First-principles data

At the RPA+ on r2SCAN's orbitals level, migration of the S interstitial in bixbyite Y2O3 (2- charge state) (remark: In r2SCAN a form with the displaced host atom further from the guest, or the host further rearranged, lies up to 1.1 eV below the lowest compact form; this method missed its lab check) shows a 3D migration barrier of 1.78 eV. At the r²SCAN level, migration of the H interstitial in zinc-blende ZnTe (1+ charge state) (remark: this method missed its lab check) shows a 3D migration barrier of 0.46 eV. According to r²SCAN, V_In-mediated Ge_In diffusion in bixbyite In2O3 (2- charge state) (remark: this method missed its lab check) has a 3D migration barrier of 2.25 eV. According to r²SCAN, V_N-mediated C_N diffusion in zinc-blende BN (neutral charge state) (remark: this method missed its lab check) has a 3D migration barrier of 7.31 eV.